Simulation summary

Calculations on Heusler ZrNi2In (space group Fm-3m) with r2SCAN yield a volume of 15 Å3/atom.
With optB88-vdW, we obtain for a (10-10)-oriented Nb2RuAl3 surface (space group P63/mmc, #194) (8.9 Å thick film) an E_vac − E_F of 3.9 eV.
With HISS, we obtain for the (100) surface of GaB2P3 (space group Imm2) (8.4 Å film) a VBM depth below vacuum of 6.3 eV.
With PBEsol, we obtain for a (0001)-oriented MnAu3 surface (space group P63/mmc, #194) (7.0 Å thick film) (remark: not the ground state) a ⟨d_NN⟩ of 2.796 Å, a geometric slab thickness excluding atomic radii of 4.760 Å and a shortest interatomic distance of 2.770 Å.
Calculations on the (100) surface of BaPtSi3 (space group I4mm) (11.0 Å film) with r2SCAN+SOC (remark: doubtful: it includes the strain energy of another functional's geometry) yield a surface energy of 0.9 J m⁻².
Calculations on Ti3W3Al2 (space group R32, #155) with HSE06 (remark: doubtful: it includes the strain energy of another functional's geometry) yield a formation energy from the elements of -0.1 eV atom⁻¹.
With r2SCAN, we obtain for a Sn substitutional on As in Cs2Al2As2O9 (space group P-1, #2) (1-in-8 replacement) (remark: doubtful: two programs disagree under PBEsol) an energy of substitution of 2.6 eV.
Calculations on a Si substitutional on Ga in RuCoGaGe (space group F-43m, #216) (1-in-8 replacement) with r2SCAN+rVV10 yield an electronic DOS in a window of about ±0.4 eV centered on the Fermi energy of 0.528 states/eV per atom.